crystal, space group, method, result
rhombohedral RaRh₄O₈, "R3̄m, #166", r2SCAN meta-GGA, per-atom electron population of the occupied Rh(4d) states 7.2; centre of gravity of the occupied Rh 4d states with respect to the Fermi energy -2.70 eV; per-atom electron population of the occupied O(2p) states 4.9; centre of gravity of the occupied O 2p states with respect to the Fermi energy -4.21 eV
tetragonal Pd₆CuSb, "P4/mmm, #123", r2SCAN meta-GGA, per-atom electron population of the occupied Pd(4d) states 9.4; centre of gravity of the occupied Pd 4d states with respect to the Fermi energy -2.66 eV; per-atom electron population of the occupied Cu(3d) states 9.8; centre of gravity of the occupied Cu 3d states with respect to the Fermi energy -2.04 eV; per-atom electron population of the occupied Sb(5s) states 1.6; centre of gravity of the occupied Sb 5s states with respect to the Fermi energy -9.96 eV
triclinic MnMo₂O₈, "P1̄, #2", r2SCAN+U+rVV10, per-atom electron population of the occupied Mn(3d) states 4.7; occupied Mn 3d band centre relative to the VBM -3.81 eV; per-atom electron population of the occupied Mo(4d) states 3.3; occupied Mo 4d band centre relative to the VBM -3.85 eV; per-atom electron population of the occupied O(2p) states 4.7; occupied O 2p band centre relative to the VBM -2.42 eV
Ti3Nb2Pd, P4/mmm, r2SCAN meta-GGA, per-atom electron population of the occupied Ti(3d) states 2.8; centre of gravity of the occupied Ti 3d states with respect to the Fermi energy -1.43 eV; per-atom electron population of the occupied Nb(4d) states 4.5; centre of gravity of the occupied Nb 4d states with respect to the Fermi energy -1.62 eV; per-atom electron population of the occupied Pd(4d) states 9.2; centre of gravity of the occupied Pd 4d states with respect to the Fermi energy -3.91 eV
BaNbTeO6, P-31c, r2SCAN meta-GGA, per-atom electron population of the occupied Te(5p) states 1.4; centre of gravity of the occupied Te 5p states with respect to the Fermi energy -7.69 eV; per-atom electron population of the occupied O(2p) states 4.9; centre of gravity of the occupied O 2p states with respect to the Fermi energy -4.86 eV
Ca2NiSbO6, P21/m, r2SCAN+U, per-atom electron population of the occupied Ni(3d) states 8.1; centre of gravity of the occupied Ni 3d states with respect to the Fermi energy -3.26 eV; per-atom electron population of the occupied Sb(5s) states 0.6; centre of gravity of the occupied Sb 5s states with respect to the Fermi energy -8.30 eV; per-atom electron population of the occupied Sb(5p) states 1.1; centre of gravity of the occupied Sb 5p states with respect to the Fermi energy -4.95 eV
monoclinic Ba₂Pt₃SnO₁₂, "Cm, #8", r2SCAN meta-GGA, per-atom electron population of the occupied Ba(5p) states 5.9; centre of gravity of the occupied Ba 5p states with respect to the Fermi energy -11.58 eV; per-atom electron population of the occupied Pt(5d) states 7.2; centre of gravity of the occupied Pt 5d states with respect to the Fermi energy -4.53 eV; per-atom electron population of the occupied Sn(5s) states 0.6; centre of gravity of the occupied Sn 5s states with respect to the Fermi energy -6.47 eV
NbCoNiB2, I-4m2, r2SCAN meta-GGA, per-atom electron population of the occupied B(2p) states 2.7; centre of gravity of the occupied B 2p states with respect to the Fermi energy -4.46 eV
Bi12CoO20, I23, r2SCAN+U, per-atom electron population of the occupied O(2p) states 5.0; occupied O 2p band centre relative to the VBM -2.50 eV
monoclinic Sr₅Ga₆O₁₄, "P2₁/c, #14", r2SCAN meta-GGA, per-atom electron population of the occupied Ga(4s) states 0.5; occupied Ga 4s band centre relative to the VBM -4.98 eV; per-atom electron population of the occupied Ga(4p) states 0.8; occupied Ga 4p band centre relative to the VBM -2.77 eV; per-atom electron population of the occupied O(2p) states 5.1; occupied O 2p band centre relative to the VBM -1.61 eV
ZnIn2F4, P21/m, r2SCAN+rVV10, per-atom electron population of the occupied Zn(3d) states 9.9; occupied Zn 3d band centre relative to the VBM -7.01 eV; per-atom electron population of the occupied In(5s) states 1.6; occupied In 5s band centre relative to the VBM -3.38 eV; per-atom electron population of the occupied In(5p) states 0.8; occupied In 5p band centre relative to the VBM -4.85 eV
tetragonal Ti₅ZnIn₂, "I4/mmm, #139", r2SCAN meta-GGA, per-atom electron population of the occupied Ti(3d) states 3.0; centre of gravity of the occupied Ti 3d states with respect to the Fermi energy -1.23 eV; per-atom electron population of the occupied Zn(3d) states 9.9; centre of gravity of the occupied Zn 3d states with respect to the Fermi energy -6.89 eV; per-atom electron population of the occupied In(5s) states 1.1; centre of gravity of the occupied In 5s states with respect to the Fermi energy -6.33 eV
triclinic C₃₂H₂₀N₄, "P1̄, #2", r2SCAN+rVV10, per-atom electron population of the occupied C(2p) states 2.7; occupied C 2p band centre relative to the VBM -5.55 eV; per-atom electron population of the occupied H(1s) states 0.7; occupied H 1s band centre relative to the VBM -6.73 eV; per-atom electron population of the occupied N(2p) states 3.2; occupied N 2p band centre relative to the VBM -5.18 eV
monoclinic BaCu₂F₆, "C2/m, #12", r2SCAN+U, per-atom electron population of the occupied Ba(5p) states 6.0; occupied Ba 5p band centre relative to the VBM -9.81 eV; per-atom electron population of the occupied Cu(3d) states 9.1; occupied Cu 3d band centre relative to the VBM -2.76 eV; per-atom electron population of the occupied F(2p) states 5.8; occupied F 2p band centre relative to the VBM -2.85 eV
orthorhombic La₂Pd₅Al₃, "Ibam, #72", r2SCAN meta-GGA, per-atom electron population of the occupied Al(3p) states 2.0; centre of gravity of the occupied Al 3p states with respect to the Fermi energy -2.82 eV
La4Ga2Si5, P2/m, r2SCAN meta-GGA, per-atom electron population of the occupied Ga(4p) states 2.2; centre of gravity of the occupied Ga 4p states with respect to the Fermi energy -2.96 eV; per-atom electron population of the occupied Si(3p) states 2.8; centre of gravity of the occupied Si 3p states with respect to the Fermi energy -2.65 eV
CaYAu2, P4/mmm, r2SCAN meta-GGA, per-atom electron population of the occupied Y(4d) states 2.3; centre of gravity of the occupied Y 4d states with respect to the Fermi energy -2.40 eV; per-atom electron population of the occupied Au(5d) states 9.7; centre of gravity of the occupied Au 5d states with respect to the Fermi energy -4.85 eV
cubic Rh₂ZnSn, "Fm3̄m, #225", r2SCAN meta-GGA, per-atom electron population of the occupied Sn(5p) states 2.8; centre of gravity of the occupied Sn 5p states with respect to the Fermi energy -4.81 eV
tetragonal Ba₃Cu₂Zn, "P4/mmm, #123", r2SCAN meta-GGA, per-atom electron population of the occupied Ba(5p) states 6.0; centre of gravity of the occupied Ba 5p states with respect to the Fermi energy -14.14 eV; per-atom electron population of the occupied Cu(3d) states 9.9; centre of gravity of the occupied Cu 3d states with respect to the Fermi energy -2.66 eV; per-atom electron population of the occupied Zn(3d) states 10; centre of gravity of the occupied Zn 3d states with respect to the Fermi energy -7.20 eV
orthorhombic Pd₅CuGa₆, "Cmmm, #65", r2SCAN meta-GGA, per-atom electron population of the occupied Pd(4d) states 9.3; centre of gravity of the occupied Pd 4d states with respect to the Fermi energy -3.76 eV; per-atom electron population of the occupied Cu(3d) states 9.7; centre of gravity of the occupied Cu 3d states with respect to the Fermi energy -3.59 eV; per-atom electron population of the occupied Ga(4s) states 1.1; centre of gravity of the occupied Ga 4s states with respect to the Fermi energy -7.36 eV
tetragonal Sc₂FePd₉, "P4/mmm, #123", r2SCAN meta-GGA, per-atom electron population of the occupied Sc(3d) states 1.7; centre of gravity of the occupied Sc 3d states with respect to the Fermi energy -2.58 eV; per-atom electron population of the occupied Fe(3d) states 6.3; centre of gravity of the occupied Fe 3d states with respect to the Fermi energy -4.05 eV; per-atom electron population of the occupied Pd(4d) states 9.3; centre of gravity of the occupied Pd 4d states with respect to the Fermi energy -2.78 eV
tetragonal BaPdAuGaSn, "P4/nmm, #129", r2SCAN meta-GGA, per-atom electron population of the occupied Ba(5p) states 6.0; centre of gravity of the occupied Ba 5p states with respect to the Fermi energy -13.51 eV; per-atom electron population of the occupied Pd(4d) states 9.4; centre of gravity of the occupied Pd 4d states with respect to the Fermi energy -3.14 eV; per-atom electron population of the occupied Au(5d) states 9.6; centre of gravity of the occupied Au 5d states with respect to the Fermi energy -4.89 eV
SrMnF6, R-3m, r2SCAN+U, per-atom electron population of the occupied Mn(3d) states 4.6; occupied Mn 3d band centre relative to the VBM -3.50 eV; per-atom electron population of the occupied F(2p) states 5.6; occupied F 2p band centre relative to the VBM -2.07 eV
monoclinic Ni₂CoTe₃, "P2₁/m, #11", r2SCAN+rVV10, per-atom electron population of the occupied Ni(3d) states 8.9; centre of gravity of the occupied Ni 3d states with respect to the Fermi energy -2.19 eV; per-atom electron population of the occupied Co(3d) states 7.8; centre of gravity of the occupied Co 3d states with respect to the Fermi energy -2.26 eV; per-atom electron population of the occupied Te(5s) states 1.9; centre of gravity of the occupied Te 5s states with respect to the Fermi energy -11.84 eV